DFT results

Within HISS, TiNi4Cu (space group F-43m) (remark: doubtful) is found to have a D(E) averaged from about 0.2 eV below to about 0.2 eV above E_F of 0.373 states/eV per atom.

Within DFT (LDA), Mo2Al3 (space group Fdd2) is found to have a D(E) averaged from about 0.2 eV below to about 0.2 eV above E_F of 0.692 states/eV per atom.